Simulation summary

At the ωB97X-D3(BJ) level, the prereaction complex for the ligand exchange SiH3N(CH3)2(g) + Al(CH3)2Cl(g) → SiH2ClN(CH3)2(g) + AlH(CH3)2(g) (singlet) shows a Si-H bond length (bond that breaks during the reaction) of 1.47 Å, a Mayer bond order for the silicon–hydrogen bond that undergoes cleavage in the reaction of 0.96, an Al-Cl bond length (bond that breaks during the reaction) of 2.17 Å, a Mayer bond order for the aluminum–chlorine bond that undergoes cleavage in the reaction of 0.97, a r(Si–Cl) for the bond made in the reaction of 3.25 Å and a silicon-chlorine bond order from Mayer analysis for the bond that the reaction forms of 0.07. At the ωB97X-D3(BJ) level, gaseous SiHBr2I⁻ (doublet, anion of: dibromoiodosilane) shows a Si–H interatomic distance of 1.487 Å, a shortest centre–ligand Si–Br bond distance of 2.285 Å, a longest Si–Br distance from the central atom to a ligand of 2.404 Å, a Si–I interatomic distance of 2.692 Å, an angle Br-Si-Br of 101 degrees and a smallest ∠(Br–Si–H) of 96 degrees. At the B3LYP-D4/C-PCM level, the transition state in the aqueous cleavage of the Si-H bond of SiH(SiH3)2-H (a cluster model of silicon) by HCl (3 further explicit waters, etchant at 1 mol/L, its parts already together, direct path with no adduct; at this point: Si-Cl forms, Si-H breaks and 2 H transfers) shows a distance between the central Si and the leaving H of 1.720 Å, an imaginary frequency (absolute value) of 721 cm⁻¹, a d(Si–Cl) of the forming bond of 2.445 Å and an entering group–reaction centre–leaving group angle of 178 degrees. At the ωB97X-D3(BJ) level, gaseous SiH2(NMe2) (name: (dimethylamido)dihydridosilicon) shows a centre-to-ligand Si–H distance of 1.494 Å, a Si–N interatomic distance of 1.722 Å, an angle H-Si-H of 111 degrees and a ∠H–Si–N of 107 degrees. At the B3LYP-D4/C-PCM level, the intermediate in the aqueous cleavage of the Si-H bond of SiH(SiH3)2-H (a cluster model of silicon) by F⁻ (3 further explicit waters, etchant at 1 mol/L, associative path; at this point: adduct) shows a distance between the central Si and the leaving H of 1.493 Å, an interatomic distance between Si and F in the new bond of 1.920 Å and a ∠(new ligand–central atom–leaving group) of 86 degrees. At the B3LYP-D4/C-PCM level, the second transition state in the aqueous cleavage of the Si-H bond of Si(SiH3)(PH2)(OH)-H (a cluster model of silicon with phosphorus) by HF (3 further explicit waters, etchant at 1 mol/L, associative path; at this point: Si-H breaks and H transfer) shows a distance between the central Si and the leaving H of 1.778 Å and an imaginary frequency (absolute value) of 924 cm⁻¹. According to B3LYP-D4/C-PCM, the second transition state in the aqueous cleavage of the Si-H bond of SiH(SiH3)2-H (a cluster model of silicon) by OH⁻ (1 further explicit water, etchant at 1 mol/L, associative path; at this point: Si-H breaks and H transfer) has a distance between the central Si and the leaving H of 2.553 Å and an imaginary frequency (absolute value) of 197 cm⁻¹. According to ωB97X-D3(BJ), gaseous SiHClI⁻ (singlet, anion of: chloroiodosilyl radical) has a Si–H interatomic distance of 1.524 Å, a Si–Cl interatomic distance of 2.196 Å, a Si–I interatomic distance of 2.607 Å, a ∠Cl–Si–H of 94 degrees, a ∠Cl–Si–I of 99 degrees and a ∠H–Si–I of 91 degrees. At the B3LYP-D4/C-PCM level, the second transition state in the aqueous cleavage of the Si-H bond of Si(OSiH3)(SiH3)2-H (a cluster model of silicon's native oxide) by HF2⁻ (3 further explicit waters, etchant at 1 mol/L, associative path; at this point: Si-F forms, Si-H breaks and H transfer) shows a distance between the central Si and the leaving H of 1.904 Å and an imaginary frequency (absolute value) of 422 cm⁻¹. At the ωB97X-D3(BJ) level, the transition state of the gas-phase protolysis SiH2Cl2 + (CH3)3CNH2 → SiHCl2NHC(CH3)3 + H2 (singlet path) shows a length of the Si-H bond being cleaved of 1.83 Å, an order of the breaking silicon-hydrogen bond from Mayer analysis of 0.51, a length of the H-N bond being cleaved of 1.26 Å, an order of the breaking hydrogen-nitrogen bond from Mayer analysis of 0.40, a bond-forming Si···N distance of 1.83 Å and a Mayer bond order between the bond-forming Si and N atoms of 0.81. At the ωB97X-D3(BJ) level, the transition state of the gas-phase oxidative addition Ru(C2H5)Cp(CO) + SiH4 → RuH(C2H5)(SiH3)Cp(CO) (singlet path) shows a length of the Si-H bond being cleaved of 1.49 Å, an order of the breaking silicon-hydrogen bond from Mayer analysis of 0.93, a bond-forming Ru···Si distance of 3.58 Å, a Mayer bond order between the bond-forming Ru and Si atoms of 0.07, a bond-forming Ru···H distance of 3.10 Å and a Mayer bond order between the bond-forming Ru and H atoms of 0.00. At the ωB97X-D3(BJ) level, the activated complex of the insertion SiH3CH3(g) + SiH2(g) → CH3SiH2SiH3(g) (singlet path) shows a length of the Si-H bond being cleaved of 1.63 Å, an order of the breaking silicon-hydrogen bond from Mayer analysis of 0.50, a length of the forming Si–Si bond of 2.50 Å, a Mayer bond order for the newly forming silicon–silicon bond of 0.59, a bond-forming Si···H distance of 1.71 Å and a Mayer bond order between the bond-forming Si and H atoms of 0.45. At the B3LYP-D4/C-PCM level, the third transition state in the aqueous oxidation of the Si-H bond of Si(GeH3)2(OH)-H (a cluster model of SiGe) by peracetic acid (3 further explicit waters, etchant at 1 mol/L, multistep oxidation; at this point: H-O forms, Si-H breaks, O-O breaks and 3 H transfers) shows a distance between the central Si and the leaving H of 1.587 Å and an imaginary frequency (absolute value) of 591 cm⁻¹. According to PBE0-D3(BJ), gaseous SiH3I has a d(Si-H) of 1.48 Å and a d(Si-I) of 2.44 Å. At the ωB97X-D3(BJ) level, the gas-phase adduct of IrCl(CO)2 with SiH2Cl2 preceding oxidative addition to form IrH(SiHCl2)Cl(CO)2 (singlet) shows a Si-H bond length (bond that breaks during the reaction) of 1.46 Å, a Mayer bond order for the silicon–hydrogen bond that undergoes cleavage in the reaction of 0.95, a r(Ir–Si) for the bond made in the reaction of 3.66 Å, an iridium-silicon bond order from Mayer analysis for the bond that the reaction forms of 0.00, a r(Ir–H) for the bond made in the reaction of 4.01 Å and an iridium-hydrogen bond order from Mayer analysis for the bond that the reaction forms of 0.00. At the B3LYP-D4/C-PCM level, the first transition state in the aqueous cleavage of the Si-H bond of Si(OSiH3)3-H (a cluster model of silicon's native oxide) by HO2⁻ (keeping its O-O bond) (3 further explicit waters, etchant at 1 mol/L, associative path; at this point: Si-O forms) shows a distance between the central Si and the leaving H of 1.459 Å, an imaginary frequency (absolute value) of 69 cm⁻¹, a d(Si–O) of the forming bond of 2.665 Å and an entering group–reaction centre–leaving group angle of 72 degrees. At the ωB97X-D3(BJ) level, the SiHCl3 + HCOOH → SiCl3OCHO + H2 protolysis transition state in the gas phase (singlet path) shows a length of the Si-H bond being cleaved of 1.63 Å, an order of the breaking silicon-hydrogen bond from Mayer analysis of 0.58, a length of the H-O bond being cleaved of 1.16 Å, an order of the breaking hydrogen-oxygen bond from Mayer analysis of 0.53, a bond-forming Si···O distance of 1.79 Å and a Mayer bond order between the bond-forming Si and O atoms of 0.83. At the ωB97X-D3(BJ) level, gaseous SiH3(SMe) (name: (methanethiolato)silane) shows a centre-to-ligand Si–H distance of 1.480 Å, a Si–S interatomic distance of 2.119 Å, a θ_min(H–Si–H) of 108 degrees, a θ_max(H–Si–H) of 110 degrees, a smallest ∠(H–Si–S) of 107 degrees and a largest H–Si–S bond angle of 111 degrees. According to ωB97X-D3(BJ), the vapor-phase oxidative addition (OA) step CuCl + SiH4 → CuH(SiH3)Cl (remark: a species has a lower, rearranged form; a species is a high-lying triplet, not what would really form) has a Si–H distance in the product (broken bond) of 3.91 Å, a MBO of the broken Si–H bond in the product of 0.00, a newly formed Cu–Si bond distance in the product of 2.49 Å, a MBO(Cu–Si) for the new bond in the product of 0.50, a newly formed Cu–H bond distance in the product of 1.52 Å and a MBO(Cu–H) for the new bond in the product of 0.77. At the ωB97X-D3(BJ) level, the transition state of the gas-phase oxidative addition Pt(CH3)2(cod) + SiH4 → PtH(SiH3)(CH3)2(cod) (singlet path; cod: 1,5-cyclooctadiene) shows a length of the Si-H bond being cleaved of 1.56 Å, an order of the breaking silicon-hydrogen bond from Mayer analysis of 0.72, a bond-forming Pt···Si distance of 2.68 Å, a Mayer bond order between the bond-forming Pt and Si atoms of 0.33, a bond-forming Pt···H distance of 1.84 Å and a Mayer bond order between the bond-forming Pt and H atoms of 0.24. At the ωB97X-D3(BJ) level, the transition state of the gas-phase oxidative addition Ir(Me-amd)(CO)2 + SiH4 → IrH(Me-amd)(SiH3)(CO)2 (singlet path; Me-amd: N,N'-dimethylacetamidinate) shows a length of the Si-H bond being cleaved of 1.61 Å, an order of the breaking silicon-hydrogen bond from Mayer analysis of 0.71, a bond-forming Ir···Si distance of 2.73 Å, a Mayer bond order between the bond-forming Ir and Si atoms of 0.28, a bond-forming Ir···H distance of 1.78 Å and a Mayer bond order between the bond-forming Ir and H atoms of 0.28. According to B3LYP-D4/C-PCM, the second transition state in the aqueous cleavage of the Si-H bond of Si(OH)-H on an edge of a ten-atom cage cut from silicon and capped with H, as on a (100) face (a cluster model of silicon) by HF (3 further explicit waters, etchant at 1 mol/L, associative path; at this point: Si-H breaks and H transfer) has a distance between the central Si and the leaving H of 1.817 Å and an imaginary frequency (absolute value) of 808 cm⁻¹. At the B3LYP-D4/C-PCM level, Si(GeH3)F2-H (solvent: water) (before any attack on the bond shown by the dash) shows a distance between the central Si and the leaving H of 1.476 Å. At the B3LYP-D4/C-PCM level, the intermediate in the aqueous cleavage of the Si-H bond of SiH(SiH3)2-H (a cluster model of silicon) by HF2⁻ (4 further explicit waters, etchant at 1 mol/L, associative path; at this point: adduct) shows a distance between the central Si and the leaving H of 1.566 Å, an interatomic distance between Si and F in the new bond of 1.958 Å and a ∠(new ligand–central atom–leaving group) of 179 degrees. According to B3LYP-D4/C-PCM, the first intermediate in the aqueous cleavage of the Si-H bond of Si-H on the dimer of a nine-atom cage cut from Si(100) and capped with H (a cluster model of silicon) by OH⁻ (3 further explicit waters, etchant at 1 mol/L, associative path; at this point: adduct) has a distance between the central Si and the leaving H of 1.498 Å, an interatomic distance between Si and O in the new bond of 1.851 Å and a ∠(new ligand–central atom–leaving group) of 91 degrees. According to ωB97X-D3(BJ), gaseous SiHF3 (name: trifluorosilane) has a Si–H interatomic distance of 1.460 Å, a centre-to-ligand Si–F distance of 1.579 Å, an angle F-Si-F of 108 degrees and a ∠F–Si–H of 111 degrees. At the B3LYP-D4/C-PCM level, the second transition state in the aqueous cleavage of the Si-H bond of Si(OSiH3)3-H (a cluster model of silicon's native oxide) by HF with HCl (3 further explicit waters, etchant at 1 mol/L, its parts already together, associative path; at this point: Si-H breaks and H transfer) shows a distance between the central Si and the leaving H of 1.528 Å and an imaginary frequency (absolute value) of 323 cm⁻¹. At the B3LYP-D4/C-PCM level, the second transition state in the aqueous cleavage of the Si-H bond of Si(GeH3)(SiH3)(OH)-H (a cluster model of SiGe) by HF2⁻ (3 further explicit waters, etchant at 1 mol/L, associative path; at this point: Si-H breaks and H transfer) shows a distance between the central Si and the leaving H of 1.803 Å and an imaginary frequency (absolute value) of 316 cm⁻¹. At the B3LYP-D4/C-PCM level, the second transition state in the aqueous cleavage of the Si-H bond of SiH(SiH3)2-H (a cluster model of silicon) by water (helped by HF) (3 further explicit waters, etchant at 1 mol/L, associative path; at this point: Si-H breaks and H transfer) shows a distance between the central Si and the leaving H of 1.809 Å and an imaginary frequency (absolute value) of 444 cm⁻¹. At the B3LYP-D4/C-PCM level, the first intermediate in the aqueous cleavage of the Si-H bond of SiH3-H by OH⁻ (3 further explicit waters, etchant at 1 mol/L, associative path; at this point: adduct) shows a distance between the central Si and the leaving H of 1.573 Å, an interatomic distance between Si and O in the new bond of 1.932 Å and a ∠(new ligand–central atom–leaving group) of 177 degrees. According to ωB97X-D3(BJ), the transition state of the gas-phase ligand exchange SiHCl3 + AlCl3 → SiCl4 + AlHCl2 (singlet path) has a length of the Si-H bond being cleaved of 1.61 Å, an order of the breaking silicon-hydrogen bond from Mayer analysis of 0.55, a length of the Al-Cl bond being cleaved of 2.18 Å, an order of the breaking aluminum-chlorine bond from Mayer analysis of 0.81, a bond-forming Si···Cl distance of 2.40 Å and a Mayer bond order between the bond-forming Si and Cl atoms of 0.57. At the ωB97X-D3(BJ) level, gaseous SiHCl⁺ (doublet, cation of: chlorosilylene) shows a Si–H interatomic distance of 1.500 Å, a Si–Cl interatomic distance of 1.949 Å and a ∠Cl–Si–H of 117 degrees.